Computed values

Calculations on an ordered monolayer of the alkene C9H10 (Si-H* + R-CH=CH2 → Si-CH2CH2R*, R = benzyl) on Si(100)-(2×1), with one H on each dimer atom (3.38 molecules per nm², 2 per cell) with rev-vdW-DF2 (remark: this kind of calculation missed its lab check) yield a ML thickness (top atom of uncoated substrate to top atom of film, leaving out H) of 6.9 Å.